We ran DFT-r2SCAN on Bi2 Co1 Hf6 (P-62m, no. 189) and found that its formation enthalpy is -0.27 eV atom⁻¹. When Ag1 Ba2 Ga7 (P-4m2, no. 115) is calculated with DFT-r2SCAN, the formation enthalpy is -0.46 eV atom⁻¹. We ran DFT-r2SCAN on B1 N1 Zr4 (Cmmm, no. 65) and found that its formation enthalpy is -0.86 eV atom⁻¹. When CoSeI (Pmmn) is calculated with r²SCAN+rVV10, the formation enthalpy is -0.24 eV atom⁻¹. We ran DFT-r2SCAN on Ge2 Ni3 Zr1 (C2/m, no. 12) and found that its formation enthalpy is -0.55 eV atom⁻¹. When Al3 Ni2 Y5 (Cmcm, no. 63) is calculated with DFT-r2SCAN, the formation enthalpy is -0.45 eV atom⁻¹. We ran r²SCAN+rVV10 on O2 Rb2 Sn1 (P-1, no. 2) and found that its formation enthalpy is -1.56 eV atom⁻¹. When Ba1 O3 Ti1 (P4mm) is measured, the formation enthalpy is -1659.8 kJ/mol (298 K). We ran r²SCANh on Ba1 O3 Ti1 (Amm2, no. 38) and found that its formation enthalpy is -3.43 eV atom⁻¹. We ran DFT-r2SCAN on V3 Zn2 (I4/mmm, no. 139) and found that its formation enthalpy is -0.09 eV atom⁻¹. We ran DFT-HSE06 on LiScS2 (R-3m) and found that its formation enthalpy is -1.97 eV atom⁻¹. We ran r²SCAN+rVV10 on Sc3SnB (Pm-3m) and found that its formation enthalpy is -0.70 eV atom⁻¹. We ran HSEsol on Ba2SbCl (R-3m) and found that its formation enthalpy is -1.81 eV atom⁻¹. When O6 Sr2 Ta1 Y1 (I4/m, no. 87) is calculated with DFT-r2SCAN, the formation enthalpy is -3.45 eV atom⁻¹. When Cd4 Se3 Te1 (P-43m, no. 215) is calculated with B3LYP, the formation enthalpy is -0.76 eV atom⁻¹. We ran DFT-r2SCAN on La5NiPb3 (P63/mcm) and found that its formation enthalpy is -0.68 eV atom⁻¹. We ran r²SCAN+rVV10 on Mg1 P1 Rh1 (Pnma, no. 62) and found that its formation enthalpy is -0.80 eV atom⁻¹. We ran r²SCAN+U on Cr1 Fe1 La2 O6 (P2₁/c, no. 14) and found that its formation enthalpy is -3.01 eV atom⁻¹. When Cu3 O2 Rb1 (P-3m1, no. 164) is calculated with DFT-r2SCAN, the formation enthalpy is -0.79 eV atom⁻¹. When Ga2SeS (Pnma) is calculated with r²SCAN+rVV10, the formation enthalpy is -0.72 eV atom⁻¹. We ran r²SCAN+U on NaCrGe2O6 (C2/c) and found that its formation enthalpy is -2.09 eV atom⁻¹. We ran DFT-HSE06 on Be2 Ge1 P4 Sn1 (I-4, no. 82) and found that its formation enthalpy is -0.31 eV atom⁻¹. We ran r²SCAN+rVV10 on Ho3Mg8 (R-3m) and found that its formation enthalpy is -0.06 eV atom⁻¹. When Co1 Sc2 Zr1 (Pnma, no. 62) is calculated with DFT-r2SCAN, the formation enthalpy is -0.13 eV atom⁻¹. In experiments on BeAl2O4 (Pnma), the formation enthalpy is -2280 kJ/mol (298 K). We ran DFT-r2SCAN on olivine-type BeAl₂O₄ and found that its formation enthalpy is -3.23 eV atom⁻¹.